Computed values

Calculations on a Ti(Hf)-H(i) pair in baddeleyite-type HfO2 (N↑ − N↓ equivalent to 0 μB at q = -1 and 1 μB at q = -2, higher-lying local minimum at q = -1) with DFT-r2SCAN (remark: one charge is never the lowest (negative U); the pair isn't bound at some charges; the host also self-traps holes; such energies were too low in their lab check) yield a vertical photoluminescence energy for hole capture at charge -2 of 2.57 eV and a vertical hole photoionization energy of the defect in charge state -1 of 4.42 eV.